* tetragonal ordered Sn0.6Ge0.4 [No. 119], neutral point defect Ge_Sn (site 2 of 3), 30-atom supercell, Sn-rich conditions: r2SCAN defect formation energy -0.02 eV
* orthorhombic arsenic dioxide [No. 62], 2D sheet, 2L: HSEsol calculated lowest direct bandgap 5.312 eV
* trigonal Zr2S3 [No. 163], neutral point defect Xe_i, supercell of 40 atoms: revTPSS density of states within about 0.4 eV of the Fermi energy 0.507 states/eV per atom
* orthorhombic Na2FrP [No. 59]: PBEsol (remark: doubtful: the gap is so narrow that the bands may be crossed or inverted) calculated E_gap 0.02 eV
* tetragonal Al5RuTi [No. 123], neutral point defect V_Ti, 28-atom simulation cell, with respect to the elemental phases: HSE06 (remark: doubtful: it includes the strain energy of another functional's geometry) defect formation energy 1.69 eV
* MnFe4Al3 [P4/mmm], (110) surface, 4.0 Å film: r2SCAN density of states within about 0.2 eV of the Fermi energy 0.403 states/eV per atom, spin polarization near EF -13.62 %, largest atomic spin magnetic moment 4.186 μB
* orthorhombic HgMg2S3 (010) [No. 43], d_slab = 18.2 Å: HSE06 VBM depth below vacuum 6.88 eV
* UAs [Fm-3m], neutral As vacancy, 32-atom cell, As-rich: LDA (remark: doubtful: it includes the strain energy of another functional's geometry) defect formation energy 4.47 eV
* tetragonal Au2NpSi2 (100) [No. 139], d_slab = 8.3 Å: r2SCAN WF 4.38 eV
* triclinic Sn2PbS3 [No. 2]: DD-r2SCANH calculated largest energy gap near the Fermi level 1.701 eV, calculated ε(lowest unoccupied) − ε(highest occupied) 1.701 eV
* trigonal thallium aluminum molybdate [No. 164], neutral point defect V_O (2-fold site), supercell of 36 atoms: PBEsol calculated largest energy gap near the Fermi level 2.594 eV, calculated ε(lowest unoccupied) − ε(highest occupied) 1.254 eV
* cubic ZnCuRhHf (110) [No. 216], d_slab = 4.4 Å: PBEsol density of states within about 0.2 eV of the Fermi energy 0.860 states/eV per atom
* cubic AlPt3 (311), d_slab = 5.8 Å: PBEsol density of states within about 0.2 eV of the Fermi energy 0.667 states/eV per atom
* BaSnS3 [Pnma], (010) surface, 3.9 Å film: PBEsol VBM depth below vacuum 6.36 eV
* hexagonal BiTi4N2S (11-20) [No. 187], d_slab = 4.8 Å: HSE06 (remark: doubtful: it includes the strain energy of another functional's geometry) surface energy per unit area 1.41 J/m²
* trigonal Al3AgCo [No. 156], point defect Sn_Al (8-fold site), 1 in every 18 substituted: r2SCAN length of lattice vector a 4.163 Å, cell length c 5.143 Å, average of the 8 shortest interatomic distances from the doping site 2.764 Å, ΔV_atom/V_atom 1.502 %
* SrCo2Ga3 [Cmcm], Ni substituting for Co, 1 in 8: r2SCAN length of lattice vector a 10.13 Å, b-axis length 7.625 Å, cell length c 5.220 Å, average of the 8 shortest interatomic distances from the doping site 2.491 Å, ΔV_atom/V_atom 0.142 %
* tetragonal Al5PdY [No. 123]: r2SCAN+SOC density of states within about 0.4 eV of the Fermi energy 0.282 states/eV per atom
* tetragonal MnSr2TeO6 [No. 87]: SevenNet-0 (machine-learned potential) (remark: not the ground state; without LO-TO splitting) highest-frequency Γ mode without LO–TO splitting 644 1/cm
* rhombohedral VScO3 (11-20) [No. 148], d_slab = 7.7 Å: r2SCAN surface energy per unit area 1.51 J/m²
* trigonal CoBaO2 (10-10) [No. 152], d_slab = 6.6 Å: PBEsol total magnetic moment per atom 0.75 μ_B/atom
* HfRh3Ge2 [P63/mmc], (10-10) surface, 11.0 Å film: HSE06 calculated E_gap 0.00 eV
* trigonal ordered In2.5Al0.5N2P [No. 156]: r2SCAN+SOC E_f -0.16 eV atom⁻¹
* monoclinic Al2GaIn3N6 (100) [No. 5], d_slab = 14.9 Å: HSE06 VBM depth below vacuum 5.86 eV